Calculated properties

With r2SCAN meta-GGA, we obtain for Hg1 Pt3 Y4 (Pm) a volume per atom of 23.0 Å³ per atom. With r2SCAN+rVV10, we obtain for Cl1 O5 Rb1 Ru2 (Cm) a theoretical density of 4.38 g/cm^3, an energy above the lowest-energy combination of other phases of 112 meV/atom and a cohesion energy of 4.54 eV per atom. Calculations on F6 In2 Zr1 (Pnnm) with DFT (PBE) yield a theoretical density of 2.94 g/cm^3, an energy above the lowest-energy combination of other phases of -24 meV/atom and a cohesion energy of 4.83 eV per atom. Calculations on K2 Ru1 S2 (Immm) with r2SCAN meta-GGA yield a theoretical density of 3.25 g/cm^3 and a cohesion energy of 3.61 eV per atom. Calculations on Ge2 Na4 Te5 (P-1) with HSE06 hybrid DFT yield a computed direct band gap of 1.77 eV and a computed electronic band gap E$_g$ with SOC included of 1.63 eV. With r2SCAN+rVV10, we obtain for UNBr (P4/nmm) a magnetic moment of 0.00 μ_B/atom. Calculations on Lu1 Mg1 Sc1 Se4 (Imma) (gap: G0W0, wavelength: 450, thickness: 500) with r2SCAN with independent particles and G0W0's gap, where absorption reaches 1 per μm (remark: 0.45 eV above the gap) yield a photon energy at α = 1 × 10⁴ cm⁻¹ of 3.36 eV. With r2SCAN+rVV10, we obtain for Ba1 S2 (C2/c) a theoretical density of 3.82 g/cm^3, an energy above the lowest-energy combination of other phases of 6 meV/atom and a cohesion energy of 4.48 eV per atom. When it is measured, the density is 3.84 g/cm³ (YbS2 type, single crystal, X-ray density, X-ray diffraction). With HSE06 hybrid DFT, we obtain for Cu2CdSnTe4 (I-4) a computed bandgap energy of 0.52 eV. Calculations on Au2 Mg1 (Cmmm) with r2SCAN meta-GGA yield a magnetic moment of 0.00 μ_B/atom. With r2SCAN+U, we obtain for Ba1 C1 Co2 O6 (P-3) a highest magnetic moment on any atom of 2.63 μB, a μ$_{0M}$ of 0.00 T and an energy of the lowest non-ferromagnetic order relative to the ferromagnetic state of -7 meV per magnetic atom. With r2SCAN meta-GGA, we obtain for Br3 Mn1 Rb1 (Pm-3m) a theoretical density of 4.16 g/cm^3, an energy above the lowest-energy combination of other phases of 22 meV/atom and a cohesion energy of 3.14 eV per atom. Experimentally, Br3 Mn1 Rb1 (CsNiCl3 type, P63/mmc) has a density of 4 g/cm³ (X-ray diffraction).